Simulation summary

At the optB88-vdW level, the (100) facet of Mg$_2$Pd$_5$Al intermetallic (No. 55) (13.5 Å thick) shows an E$_{vac}$ − E$_F$ of 4.0 eV.
At the r2SCAN+SOC level, the (010) facet of Pd$_4$AuIn intermetallic (No. 12) (5.9 Å thick) shows an E$_{vac}$ − E$_F$ of 4.8 eV.
At the r2SCAN level, the (110) facet of Pt$_3$CuAl$_2$ intermetallic (No. 123) (6.0 Å thick) shows an E$_{vac}$ − E$_F$ of 4.9 eV.
According to r2SCAN-L, a two-dimensional crystal of Sn$_3$TaS$_6$Se$_2$ (No. 6) (2L) (remark: doubtful) has an E$_{vac}$ − E$_F$ of 5.3 eV.
At the r2SCAN level, the (110) surface of ScPt2Zn (P4/mmm) (9.3 Å film) shows an E$_{vac}$ − E$_F$ of 4.3 eV.
According to PBEsol, the (001) facet of ScW intermetallic (No. 129) (15.0 Å thick) has an E$_{vac}$ − E$_F$ of 3.1 eV.
At the r2SCAN level, the (001) facet of Fe$_2$Co$_3$Pt$_4$ intermetallic (No. 12) (15.0 Å thick) shows an E$_{vac}$ − E$_F$ of 4.4 eV.
At the r2SCAN+rVV10 level, the (010) facet of manganese aluminum boride (MnAlB) (No. 12) (8.7 Å thick) shows an E$_{vac}$ − E$_F$ of 4.7 eV.
According to LDA, the (100) facet of manganese zirconium germanide (Mn$_2$ZrGe$_2$) (No. 139) (7.5 Å thick) has an E$_{vac}$ − E$_F$ of 4.4 eV.
According to HSEsol, the (100) surface of NiAg2Al4 (I4mm) (4.3 Å film) has an E$_{vac}$ − E$_F$ of 4.4 eV.
At the r2SCAN level, the (100) facet of ScZr$_2$Zn$_5$ intermetallic (No. 139) (11.1 Å thick) shows an E$_{vac}$ − E$_F$ of 4.0 eV.
According to r2SCAN, the (100) facet of vanadium phosphide (V$_3$P) (No. 82) (11.6 Å thick) has an E$_{vac}$ − E$_F$ of 3.5 eV.
At the r2SCAN level, the (0001) surface of Ni3Sn (P63/mmc) (6.3 Å film) shows an E$_{vac}$ − E$_F$ of 4.8 eV.
At the HISS+SOC level, the (100) facet of LaNiGa$_3$ intermetallic (No. 119) (4.2 Å thick) shows an E$_{vac}$ − E$_F$ of 4.0 eV.
At the mBEEF level, the (100) facet of palladium germanide (Pd$_4$Ge) (No. 65) (6.0 Å thick) shows an E$_{vac}$ − E$_F$ of 4.8 eV.
According to r2SCAN, the (110) facet of RuPtZnAl intermetallic (No. 216) (12.7 Å thick) has an E$_{vac}$ − E$_F$ of 4.8 eV.
At the PBEsol level, the (010) facet of Ag$_2$Al intermetallic (No. 8) (4.4 Å thick) shows an E$_{vac}$ − E$_F$ of 4.4 eV.
According to r2SCAN+SOC, the (100) facet of Mg$_3$Ag$_2$Ga$_9$ intermetallic (No. 12) (12.0 Å thick) has an E$_{vac}$ − E$_F$ of 4.0 eV.
At the HSE06 level, the (100) surface of Ir2Zn2B (P4/mbm) (11.3 Å film) shows an E$_{vac}$ − E$_F$ of 4.2 eV.
At the mBEEF level, the (11-20) facet of barium nickel phosphide (Ba$_2$NiP) (No. 160) (6.1 Å thick) shows an E$_{vac}$ − E$_F$ of 2.2 eV.
At the PBEsol level, body-centered tetragonal Ga (110) (10.0 Å thick) shows an E$_{vac}$ − E$_F$ of 4.3 eV. As measured, Ga (orthorhombic, Cmce) has a work function of 4.2 eV.
At the HSE06 level, the (11-20) facet of zinc tungsten molybdenum nitride (Zn$_2$WMoN$_4$) (No. 187) (7.2 Å thick) (remark: doubtful: the run may have ended in a false, metastable or unconverged electronic or spin state) shows an E$_{vac}$ − E$_F$ of 3.9 eV.
At the r2SCAN+rVV10 level, the (110) facet of RuPdZnGa intermetallic (No. 216) (4.2 Å thick) shows an E$_{vac}$ − E$_F$ of 4.7 eV.
At the r2SCAN+SOC level, the (10-10) facet of Ti$_2$TaZn$_6$ intermetallic (No. 191) (18.9 Å thick) shows an E$_{vac}$ − E$_F$ of 4.8 eV.